crystal & space group & theory & remark & ΔE$_{mix}$ vs. R3m BaSrIrGa and R3m BaSrIrAl [meV/atom] \\
\hline
Ba$_{3}$Sr$_{3}$Ir$_{3}$Al$_{2}$Ga & Cm, no. 8 & DFT (LDA) & doubtful: it includes the strain energy of another functional's geometry & -2.159 \\